According to r2SCAN+rVV10 on rescaled rev-vdW-DF2 geometries, the Pd(100) slab with a single Rh-for-Pd substitution at 1.9 Å depth (remark: the same calculation in rev-vdW-DF2 missed its lab check on pure metals) has a formation energy of substitutional Rh on the Pd site (referenced to the elemental solids) of 0.29 eV and an energy change on moving the impurity to this site from an equivalent site 3.9 Å below the surface of 0.02 eV.
According to r2SCAN+rVV10 on rescaled rev-vdW-DF2 geometries, one Hf atom replacing an Si atom in the topmost plane of the tetragonal MoSi2(110) surface terminated by both Mo and Si (remark: the same calculation in rev-vdW-DF2 missed its lab check on pure metals) has a formation energy of substitutional Hf on the Si site (referenced to the elemental solids) of 0.10 eV and an energy change on moving the impurity to this site from an equivalent site 4.5 Å below the surface of -1.51 eV.
At the rev-vdW-DF2 level, Pd substituting for one Co atom 4.0 Å beneath the (0001) surface of ferromagnetic Co (remark: this method missed its lab check on pure metals) shows a Pd_Co defect formation energy (μ_Pd from solid Pd, μ_Co from ferromagnetic bulk Co) of 0.38 eV.
According to r2SCAN, Li-for-Ta substitution in amorphous TaC (sample mean, one value per site) (remark: not checked against measurements; a learned potential made the glass) has a substitutional defect formation energy (bulk Li and bulk Ta reservoirs) of 1.47 eV.
According to RPBE on rescaled rev-vdW-DF2 geometries, Ru in place of one Si atom 2.1 Å below the Sc-terminated ScSi(010) surface (axes c < a < b) (remark: the same calculation in rev-vdW-DF2 missed its lab check on pure metals; run without spin, though it may be magnetic) has a formation energy of substitutional Ru on the Si site (referenced to the elemental solids) of 1.02 eV.
At the rev-vdW-DF2 level, As in place of one Ti atom 3.8 Å below the Si/Ti-terminated Ti5Si3(0001) surface (remark: this method missed its lab check on pure metals) shows a ΔE_sub (As from AsH3(g) − 3/2 H2(g), Ti to Ti(s)) of 1.44 eV.
At the RPBE on rescaled rev-vdW-DF2 geometries level, the CoAl(110) slab with one Ir atom substituted at the Al site 2.1 Å below its Al/Co-terminated surface (remark: the same calculation in rev-vdW-DF2 missed its lab check on pure metals; magnetic, but relaxed without spin) shows a formation energy of substitutional Ir on the Al site (referenced to the elemental solids) of 1.82 eV and an energy change on moving the impurity to this site from an equivalent site 4.1 Å below the surface of -0.34 eV.
At the rev-vdW-DF2 level, Ir in place of one Si atom 0.6 Å below the Co/Si-terminated CoSi(100) surface (remark: this method missed its lab check on pure metals; the clean slab may be magnetic) shows a formation energy of substitutional Ir on the Si site (referenced to the elemental solids) of 1.88 eV.
At the r2SCAN+rVV10 on rescaled rev-vdW-DF2 geometries level, scandium replacing one titanium atom 4.6 Å below the C54 TiSi2(131) surface terminated by silicon and titanium (a < b < c setting) (remark: the same calculation in rev-vdW-DF2 missed its lab check on pure metals) shows a formation energy of substitutional Sc on the Ti site (referenced to the elemental solids) of 0.81 eV.
At the PBEsol on r2SCAN geometries level, Nb-for-Ta substitution in amorphous TaB2 (sample mean, one value per site) (remark: not checked against measurements; a learned potential made the glass) shows a substitutional defect formation energy (bulk Nb and bulk Ta reservoirs) of -0.11 eV.
At the rev-vdW-DF2 level, the S_Zr defect 4.6 Å beneath the Si-terminated (021) surface of ZrSi2 (axis convention c < a < b, S does not stay on the substitutional site) (remark: this method missed its lab check on pure metals) shows a formation energy of substitutional S on the Zr site relative to H2S(g) − H2(g) and Zr(s) of 3.85 eV.
At the RPBE on rescaled rev-vdW-DF2 geometries level, Ni/Si-terminated NiSi(010) with one Si atom 1.6 Å below the surface replaced by Rh (axis convention b < a < c) (remark: the same calculation in rev-vdW-DF2 missed its lab check on pure metals; a host atom moved far off its site) shows a formation energy of substitutional Rh on the Si site (referenced to the elemental solids) of 0.42 eV and an energy change on moving the impurity to this site from an equivalent site 5.0 Å below the surface of -1.33 eV.
According to rev-vdW-DF2, substitutional Ga on a top-layer site of the ferromagnetic Ni(100) surface (remark: this method missed its lab check on pure metals) has a substitution energy ΔE_sub (Ga source: GaH3 gas minus 3/2 H2, Ni sink: bulk ferromagnetic Ni) of -3.11 eV and an energy change on moving the impurity to this site from an equivalent site 5.2 Å below the surface of -0.58 eV.
According to RPBE on r2SCAN geometries, V-for-Ta substitution in amorphous Ta4N (sample mean, one value per site) (remark: not checked against measurements; a learned potential made the glass) has a substitutional defect formation energy (bulk V and bulk Ta reservoirs) of -0.19 eV.
According to rev-vdW-DF2, ε-TaN(10-11), N-terminated, with one N at 0.8 Å depth replaced by Cu (Cu moves off-site on relaxation) (remark: this method missed its lab check on pure metals) has an E_f(Cu_N) with μ_Cu from bulk Cu and μ_N = E(NH3, g) − 3/2 E(H2) of 2.02 eV and an energy change on moving the impurity to this site from an equivalent site 4.8 Å below the surface of -4.67 eV.
According to r2SCAN+rVV10 on rescaled rev-vdW-DF2 geometries, the Ru(10-11) slab with a single Zr-for-Ru substitution at 0.3 Å depth (remark: the same calculation in rev-vdW-DF2 missed its lab check on pure metals) has a formation energy of substitutional Zr on the Ru site (referenced to the elemental solids) of -1.61 eV and an energy change on moving the impurity to this site from an equivalent site 4.4 Å below the surface of -1.16 eV.